Within DFT-r2SCAN, PbSnS3 (Cmcm) is found to have a ΔHf of -0.6 eV per atom. Ba2C3 (Pnnm) was studied in DFT-PBEsol, where its ΔHf equals 0.0 eV per atom. PtCuNi (P3m1) was studied in N12, where its ΔHf equals 0.0 eV per atom. Within DFT-PBEsol, Ru5Co2Ni (R-3m) is found to have a ΔHf of 0.4 eV per atom. Ca3CrO6 (R3) was studied in RPA@r2SCAN, where its ΔHf equals -2.5 eV per atom. Within BEEF-vdW, Ru3Ir2Co2 (R-3m) (remark: doubtful: it includes the strain energy of another functional's geometry) is found to have a ΔHf of 0.1 eV per atom. Within PET-OMat-S (machine-learned potential), RbAg2PS4 (I-42m) is found to have a ΔHf of -0.5 eV per atom. Within DFT-r2SCAN, Cd2Zn4Se3S3 (P1) is found to have a ΔHf of -0.9 eV per atom.